Calculated properties

When a defect pair of a hafnium-on-aluminum substitution and an aluminum vacancy defect in AlN (aluminum nitride) (charge 0, spin 1, about Cs symmetry, nucleus: Al with 4 N at 1.87 to 1.89 Å, 1.87 Å from the atom with the most spin, mean of 2 alike, the lower in isotropic coupling's size of 2 such) is calculated with PBEsol on HSE06 geometries (remark: the isotropic part lacks core polarization), the isotropic ²⁷Al HFCC is -12.3 MHz and the ²⁷Al anisotropic hyperfine constant b (A∥ = a + 2b) is 0.54 MHz.
When a defect pair of a hafnium-on-aluminum substitution and a zinc-on-aluminum substitution in alpha-Al2O3 (charge -1, spin 1/2, about C1 symmetry, nucleus: Al with 6 O at 1.78 to 2.01 Å, 3.63 Å from the atom with the most spin) is calculated with DFT-HSE06 (remark: the isotropic part lacks core polarization), the isotropic ²⁷Al HFCC is 33.4 MHz and the ²⁷Al anisotropic hyperfine constant b (A∥ = a + 2b) is 1.33 MHz.